When a dilute Tc solute in Ti2GeSi (P21/m) is calculated with DFT (r2SCAN), the technetium heat of solution is 0.13 eV, the enthalpy of solution of Tc at saturation is 1.23 eV and the change in crystal volume on incorporating a single technetium impurity is -2.9 Å3.